Simulation summary

Compound & Symmetry & Functional & Result \\
\hline
intermetallic Mg12In5Bi2 & C2/m & DFT-r2SCAN & EFG V_zz (Bi) 17.2 ×10²¹ V/m²; Bi quadrupolar asymmetry parameter η_Q 0.01; modulus of the bismuth nuclear quadrupole coupling e²Qq/h 176 MHz; highest pure quadrupole resonance frequency of bismuth 29.3 MHz \\
FrAuH3 & I4/mmm & DFT-r2SCAN & EFG V_zz (Fr) 1.82 ×10²¹ V/m²; Fr quadrupolar asymmetry parameter η_Q 0.00 \\
Ag6SbBr12 & R-3 & r2SCAN+rVV10 & EFG V_zz (Ag) 4.38 ×10²¹ V/m²; Ag quadrupolar asymmetry parameter η_Q 0.38; EFG V_zz (Sb) 1.49 ×10²¹ V/m²; Sb quadrupolar asymmetry parameter η_Q 0.00; modulus of the antimony nuclear quadrupole coupling e²Qq/h 19.6 MHz; highest pure quadrupole resonance frequency of antimony 5.88 MHz \\
Ba4TeS3 & Cmmm & r2SCAN+rVV10 & EFG V_zz (Te) 1.54 ×10²¹ V/m²; Te quadrupolar asymmetry parameter η_Q 0.67 \\